DFT results

Formula, Space group, Theory, Formation energy [eV/atom]
ThHfO4, "P21/c, no. 14", r2SCAN, -3.95
RbIF2, "Pa-3, no. 205", r2SCAN+rVV10, -1.97
ThSbN, "I4/mmm, no. 139", r2SCAN+rVV10, -1.49
LiNi3O4, "I4/mmm, no. 139", r2SCAN, -1.33